DFT results

- Li2Be(CO3)2 [P1, triclinic]: hybrid DFT (HSE06) net spin moment 0.00 μB per atom
- Ag2RaSnS4 [I-42m]: DFT (r2SCAN) net spin moment 0.00 μB per atom